1. α-Hg2MoO4: r2SCAN meta-GGA formation energy -1.4 eV per atom
2. SnSi4CGe4 [I-4m2]: DFT (PBEsol) formation energy 0.3 eV per atom
3. tetragonal V5W3Pd4 [I4mm, #107], I4mm order with 67% unlike pairs: AM05 (remark: doubtful: it includes the strain energy of another functional's geometry) formation energy -0.1 eV per atom
4. C42H24N16S2 [P-1]: r2SCAN+rVV10 formation energy 0.1 eV per atom
5. monoclinic Lu2TaNbN4O2 [Pm, #6]: MACE-MPA-0 (machine-learned potential) formation energy -2.0 eV per atom
6. CuAgAl2Te4 [P1]: DFT-LDA formation energy -0.2 eV per atom
7. monoclinic C6H2Cl4 [P2_1/c, #14]: rVV10 formation energy -0.2 eV per atom
8. tetragonal In4AlP4As [I-4m2, #119]: r2SCAN meta-GGA formation energy -0.4 eV per atom